compound & case & theory & remark & length of the shortest boron–chlorine bond [Å] & longest B-Cl bond distance [Å] & B(adsorbate)-O(surface) bond distance [Å] & z coordinate relative to the highest non-hydrogen atom of the slab without adsorbate [Å] \\
\hline
hydroxylated α-Al2O3(0001) surface with 15.3 bridging OH groups per nm² & B atom (bonded to 3 Cl, and to O of the surface) of intact adsorbed BCl3, coverage 0.73 per nm² & r²SCAN+rVV10 & a bond of the surface opens & 1.87 & 1.89 & 1.47 & 1.9 \\
OH-terminated α-quartz SiO2(0001) with 9.7 OH nm⁻² as geminal silanols & B atom (bonded to 3 Cl, and to O of the surface) of intact adsorbed BCl3, coverage 0.70 per nm² & r²SCAN+rVV10 & - & 1.82 & 1.85 & 1.55 & 1.6 \\
dimerized Si(100) (2×1) fully covered by OH/H pairs, one per dimer, with the OH groups in line along one side of the row & B atom (bonded to 3 Cl, and to O of the surface) of intact adsorbed BCl3, coverage 0.85 per nm² & r²SCAN+rVV10 & at best metastable, as a reacted form is lower & 1.81 & 1.86 & 1.52 & 1.1 \\